{"compound": "bare monoclinic ZrO2(-111)", "system": "surface Zr atom (bonded to 6 O, and to Si of the adsorbate; 1.1 Å below the adsorbate-free surface's top heavy atom) beside the adsorbed product of the step SiCl3* → SiCl2* + Cl* (earlier: Si2Cl6 dissociates at its bond to SiCl3; SiCl3 = trichlorosilyl), coverage 0.75 per nm²", "method": "PBEsol ΔSCF on r²SCAN+rVV10 geometries", "remark": "its lab check passed, but had no case like this; the product may have lower forms; less sure for a transition metal in a compound", "Zr 3d5/2 CLS relative to the substrate component [eV]": -0.42}